r2SCAN predicts that orthorhombic LiNd2HO3 [No. 71] has a mean electron effective mass of 0.54 electron masses.
r2SCAN gives Na2TlIrF8 [Cmmm] a mean electron effective mass of 1.80 electron masses.